reaction intermediate for cleavage of the Cd–Se bond in Cd(OH)(H2O)2-SeH (CdSe cluster model) by HCl in aqueous solution, 3 further explicit waters, etchant at 1 mol/L, its parts already together, a path on which the metal first binds the new group; at this point: with the bond whole and a new group other than water on the metal; B3LYP-D4/C-PCM; Cd-Se bond distance (bond to the leaving group): 2.577 angstrom; new-bond length d(Cd–Cl): 2.486 angstrom; angle between the newly formed bond and the leaving-group bond: 139 degrees